Computed values

CdF2(111), reaction Cd(OCH3)2* → Cd vacancy + Cd(OCH3)2(g) at a top Cd atom (originally bonded to 7 F), 1.50 nm² cell | r²SCAN+rVV10 (remark: not checked against measurements; a state may be metastable) | etch product desorption energy: 4.98 eV
adsorbate-free Mo (110) facet, Zr atom (bonded to 4 N) of intact adsorbed Zr(NEtMe)4, areal coverage of 0.65 per square nanometer | PBEsol ΔSCF on r²SCAN+rVV10 geometries (remark: not checked against measurements; less sure for a transition metal in a compound) | core-level Zr 3d5/2 binding-energy shift (relative to Zr bonded to 4 N in gaseous Zr(NEtMe)4, after adding the adsorbate-free surface's work function): -0.28 eV
gaseous SiMe2(OEt)2, name: diethoxydimethylsilane | binary-encounter-Bethe (BEB) theory on G0W0 levels//ωB97X-D3(BJ) (remark: not checked against measurements) | σ<sub>ion</sub> (total, electron impact, 100 eV): 24.0 Å² | σ<sub>ion</sub> (total, electron impact, 200 eV): 19.2 Å² | σ<sub>ion</sub> (total, electron impact, 500 eV): 11.3 Å² | σ<sub>ion</sub> (total, electron impact, 1000 eV): 6.86 Å²
O vacancy with added H near the HfO<sub>2</sub>/Si(001) interface, interface 1 (upper Si(001) against HfO<sub>2</sub>) + 1.1 Å into a-HfO<sub>2</sub> | hybrid DFT (HSE06) (remark: one site in one model; a metastable level; includes a wider rearrangement of the stack; its depth differs with its charge; this method missed its lab check) | 0/-1 CTL with respect to the VBM of Si: 0.59 eV
zincblende silicon carbide, substitutional rhodium impurity at the silicon site (RhSi), 3C polytype, charge 0, spin 1/2, about C3v symmetry, nucleus: C with 4 Si at 1.88 to 1.89 Å, 4.76 Å from the atom with the most spin, mean of 3 alike | r²SCAN on HSE06 geometries | spin density integrated over the atom's Voronoi cell: 0.015 electrons
γ-InSe (R3m), Te on Se's site, on the 3a site with 3 In neighbours at a mean 2.65 Å, with the pure elements as reservoirs | r²SCAN+rVV10 with HSE06 band edges (remark: not checked against measurements) | energy of defect formation with the Fermi level at the gap centre: 0.52 eV | most stable charge state with the Fermi level at midgap: 0.00 e
amorphous In<sub>2</sub>O<sub>3</sub>, O atom (bonded to 4 In; 2.78 Å from the defect) at an O vacancy (charge 0; the missing O was bonded to 3 In; nearest metals In at 1.8 Å, In at 2.0 Å, In at 2.6 Å, In at 3.5 Å and In at 3.8 Å) | LAK on r²SCAN geometries (remark: such values missed their lab check; a learned potential made the glass; the structure isn't a minimum in HSE06) | ¹⁷O quadrupole coupling C_Q (eQV_zz/h): 1.94 MHz
rocksalt tantalum carbide (No. 225), V<sub>C</sub>-mediated B<sub>C</sub> diffusion, path: the lowest for long-range travel | DFT-PBEsol (remark: not checked against measurements) | migration barrier: 4.09 eV
W on Ga's site with added H near the interface of amorphous Al2O3 on β-Ga2O3(-201), at a depth of 2.3 Å inside the β-Ga<sub>2</sub>O<sub>3</sub>, measured from interface 1 | DFT (r2SCAN) (remark: one site in one model; a metastable level in HSE06; the passivant doesn't stay bonded at the defect; its depth differs with its charge; not checked against measurements) | Fermi-level position of the +1/0 charge-state crossover above the β-Ga<sub>2</sub>O<sub>3</sub> VBM: 2.92 eV
TiSi (titanium monosilicide) (No. 62), vacancy-mediated nickel diffusion, Ti-site substitution plus Ti vacancy, b < c < a cell convention | PBEsol on r²SCAN geometries (remark: not checked against measurements) | solute–vacancy binding enthalpy at 0 K (positive when the pair is bound): 0.35 eV
exchange reaction HfI<sub>4</sub>(g) + TiCl<sub>4</sub>(g) → HfClI<sub>3</sub>(g) + TiCl<sub>3</sub>I(g) | CCSD(T)//ωB97X-D3(BJ) (remark: not checked against measurements) | ΔH of reaction at 298 K: -5.9 kJ mol⁻¹
rutile tin dioxide (No. 136), antimony–zinc defect pair (SbSn–ZnSn), charge 0, spin 1/2, about Cs symmetry, nucleus: O with 2 Sn at 2.13 to 2.16 Å and 1 Zn at 2.27 Å, with the most spin | hybrid DFT (HSE06) | p-projected spin magnetization within the atom's PAW sphere: 0.725 electrons
HfO2 (Pca21), Sr on Hf's site next to Ta on Hf's site, charge 0, spin 1/2, about C1 symmetry, nucleus: Hf with 7 O at 2.02 to 2.25 Å, 2.08 Å from the atom with the most spin | hybrid DFT (HSE06) (remark: this charge is never the stable one; the electron may be partly the host's own; the isotropic part lacks core polarization) | ¹⁷⁷Hf isotropic hyperfine parameter a<sub>iso</sub>: -25.7 MHz | ¹⁷⁷Hf anisotropic hyperfine parameter b (A∥ = a + 2b): -0.83 MHz
a-InZnO (In:Zn = 5:1), O atom (bonded to 3 In and 1 Zn; 2.93 Å from the defect) at an O vacancy holding two H (charge +2; as one H on metal and a hydroxyl; the missing O was bonded to 3 In; nearest metals In at 2.0 Å, In at 2.3 Å, In at 2.7 Å, Zn at 2.8 Å and In at 3.5 Å) | LAK on r²SCAN geometries (remark: such values missed their lab check; a learned potential made the glass) | ¹⁷O quadrupole coupling C_Q (eQV_zz/h): 1.05 MHz
freestanding (001)-oriented ZrO<sub>2</sub> thin film 6 cation layers thick, cut from the ferroelectric orthorhombic Pca2_1 phase, polar axis along c, 1×2 supercell (53 Å²) with 2 OH⁻ adsorbed on the positive surface and 2 H⁺ on the negative surface, 2 Nd substituting for Zr and 1 oxygen vacancy, dopants in the outermost cation layer of the negative polar surface | r²SCAN on r²SCAN+rVV10 geometries (remark: not checked against measurements; sensitive to the arrangement of H) | vacuum-level offset of the doped film minus that of the undoped film (positively polarized surface relative to negatively polarized surface): -0.17 eV
InGaZnO<sub>4</sub> (IGZO) (No. 10), aluminum–vacancy defect pair (AlZn–VIn), cation-ordered structure, In site coordinated by 6 O, average distance 2.19 Å, total magnetic moment 1 μB for q = +1 and 2 μB for q = 0, metastable configuration for q = +1 | DD-r²SCAN (remark: the same atoms are lower as another defect; may be a broken-symmetry spin state; one charge is never the lowest (negative U); the spin is unsure; such values missed their lab check) | vertical emission energy for radiative electron capture at charge state +1: 1.43 eV | vertical photoionisation energy for hole release from charge state +1: 2.66 eV